Simulation summary

GaN, W interstitial defect (W_i), charge +1, spin 1/2, about Cs symmetry | PBEsol on HSE06 geometries | spin population summed over all Ga atoms 0.17 electrons | spin population summed over all N atoms 0.27 electrons | spin population summed over all W atoms 0.56 electrons
GaP, Sb replacing Ga (Sb_Ga), charge -1, spin 1/2, about C3v symmetry | DD-PBE0 on HSE06 geometries | spin population summed over all Ga atoms 0.22 electrons | spin population summed over all P atoms 0.47 electrons | spin population summed over all Sb atoms 0.31 electrons